Simulation summary

According to EAM (force field), the (1 1 0) surface plane of L21 TiCo2Al (slab thickness = 4.1 Å) has a surface energy γ of 1.47 J m⁻².

At the r2SCAN+SOC level, the (0 0 1) surface plane of orthorhombic Mo6Ag (Fmmm, #69) (slab thickness = 15.8 Å) (remark: doubtful: it includes the strain energy of another functional's geometry) shows a surface energy γ of 3.17 J m⁻².

According to r2SCAN-L, the (1 0 1) surface plane of tetragonal NbNi2Zn3 (P4/mmm, #123) (slab thickness = 10.9 Å) (remark: doubtful: it includes the strain energy of another functional's geometry) has a surface energy γ of 1.91 J m⁻².

According to r2SCAN+rVV10, the (110) surface of Ti2Ru3Ni2Al3 (P4mm) (4.3 Å film) (remark: doubtful: it includes the strain energy of another functional's geometry) has a surface energy γ of 2.50 J m⁻².

According to r²SCAN, the (101) surface of Sc4IrBi2 (I4/mcm) (12.3 Å film) has a surface energy γ of 1.18 J m⁻².

At the PET-MAD-S 1.6 (machine-learned potential) level, the (0 1 0) surface plane of monoclinic SrW2O6 (C2/m, #12) (slab thickness = 8.8 Å) shows a surface energy γ of 1.02 J m⁻².

According to HSE06, the (11-20) surface plane of trigonal HfTi3Bi2P2 (P3m1, #156) (slab thickness = 5.5 Å) (remark: doubtful: it includes the strain energy of another functional's geometry) has a surface energy γ of 1.43 J m⁻².

According to r²SCAN, the (100) surface of La3Ni2Ge2 (Immm) (4.3 Å film) has a surface energy γ of 1.09 J m⁻².

According to GGA-PBEsol, the (1 1 0) surface plane of orthorhombic LaYNiCu (Amm2, #38) (slab thickness = 8.5 Å) has a surface energy γ of 1.05 J m⁻².

At the BEEF-vdW level, the (110) surface of CuZnBi (F-43m) (10.9 Å film) (remark: doubtful: it includes the strain energy of another functional's geometry) shows a surface energy γ of 0.47 J m⁻².

According to SevenNet-l3i5 (machine-learned potential), the (11-20) surface plane of rhombohedral ordered Mg0.4Cd0.6S (R-3m, #166) (slab thickness = 7.5 Å) has a surface energy γ of 0.60 J m⁻².

According to r2SCAN+D3(BJ)-ATM, the (1 1 0) surface plane of monoclinic PdAu2Sn4 (C2/m, #12) (slab thickness = 7.8 Å) (remark: doubtful: it includes the strain energy of another functional's geometry) has a surface energy γ of 0.87 J m⁻².